DFT results

Ca2B2SiO7 in P-421m, (100) surface, 7.1 Å film by r²SCAN+D4 → ionization energy 6.08 eV
CuKO2, (100)-oriented film, thickness ≈ 9 Å, Cs substituted for the outermost K by hybrid DFT (HSE06) → ionization energy 4.62 eV
hexagonal diamond Si(10-11) surface in P63/mmc, 7.3 Å layer with hydrogen surface passivation by DFT (PBEsol) → ionization energy 4.74 eV
RbCsTe3(110) surface in Cmc21, t_film = 13.7 Å by DFT (LDA) → ionization energy 4.11 eV
ZrGeSSe3 in Cmc21, two-dimensional structure, 1-layer-thick film by DFT (r2SCAN) → ionization energy 5.37 eV
ScSbSe3 in P21/m, sheet, 1 layer by rVV10 → ionization energy 5.61 eV
PbSrSe2(110) surface in P4/mmm, t_film = 18.4 Å by DFT (LDA) → ionization energy 4.56 eV
Sb2STe2 in P2/m, two-dimensional structure, 3 layers thick by rev-vdW-DF2 → ionization energy 5.14 eV